Calculated properties

α-cristobalite SiO2(101) with 4.9 single silanols per nm², reaction O-Co(C5H5)* + H2O → O-Co(OH)* + CpH (co-reactant's ligand exchange; following O-H* + CoCp2 → O-Co(C5H5)* + CpH; the grafted Co is bonded to one O and one OH of the surface), 1.63 nm² cell | transition-state theory on rev-vdW-DF2//r2SCAN+rVV10 (remark: r2SCAN+rVV10 missed its lab check on barriers; a spin crossing wasn't calculated; its electronic state is in doubt; the products lie above the transition state; the reference surface isn't in its lowest form; the reference surface relaxed to a lower form) | log10 of the rate constant of crossing the barrier in s⁻¹ (from the adsorbed state, 100 °C) -7.4 | log10 of the rate constant of crossing the barrier in s⁻¹ (from the adsorbed state, 200 °C) -3.0 | log10 of the rate constant of crossing the barrier in s⁻¹ (from the adsorbed state, 300 °C) -0.2 | log10 of the rate constant of crossing the barrier in s⁻¹ (from the adsorbed state, 400 °C) 1.8
biaxially strained H-covered Si(001)-(2×1), ε = +1.5%, reaction PH3(g) + H* → PH2* + H2(g) (exchange with a surface group; the two bonds swap partners) at a surface Si atom, 2.44 nm² surface cell | transition-state theory on HSE06-D3(BJ)//r2SCAN+rVV10 (remark: not checked against measurements) | log10 of the rate constant of crossing the barrier in s⁻¹ (from the adsorbed state, 800 °C) 2.2
H-covered Si$_{0.5}$Ge$_{0.5}$(001)-(2×1) under −2.0% epitaxial strain, commensurate with Si, reaction H* + H* → H2(g) (recombinative desorption) at the two atoms of one dimer (Si-H and Si-H), 2.36 nm² surface cell | transition-state theory on rev-vdW-DF2//r2SCAN+rVV10 (remark: r2SCAN+rVV10 missed its lab check on barriers; one random arrangement of the alloy) | log10 of the rate constant of crossing the barrier in s⁻¹ (400 °C) -4.6 | log10 of the rate constant of crossing the barrier in s⁻¹ (600 °C) -0.4 | log10 of the rate constant of crossing the barrier in s⁻¹ (800 °C) 2.2 | log10 of the rate constant of crossing the barrier in s⁻¹ (1000 °C) 4.0